Simulation summary

[PBEsol] NaLi2Tl2Br5 (Cm) (remark: doubtful: the cell and its end members may not have kept one structure): energy of mixing from Na3Tl2Br5 and Li3Tl2Br5 in the C2/m structure = 11.47 meV/atom